Task: estimate the HISS result for a complex of added H and an O dangling bond (two Hf nearest neighbors) in the vicinity of the a-HfO2/single-layer WSe2 interface (1.6 Å from interface 1 on the amorphous HfO2 side) (remark: one site in one model; shallow levels aren't counted; a lower structure may be missing).
Answer: stable charge across the gap of monolayer WSe2 0.00 e